First-principles data

* BaRuV2O8 (barium ruthenium vanadium oxide) (space group #12): r²SCAN electron DOS mass mde 3.0 m_e, effective density of states for electrons at room temperature 1.3e+20 per cm³, energy offset of the next same-spin conduction band 0.26 eV, separation between the spin-up and spin-down conduction band minima 1.33 eV, hole effective mass 2.3 m_e, hole DOS mass mdh 3.8 m_e
* intermetallic TiCoIrGa (space group #216): r²SCAN with spin–orbit coupling magnetocrystalline anisotropy coefficient 0.36 MJ/m³, magnetic anisotropy energy (MAE) 0.12 meV per magnetic atom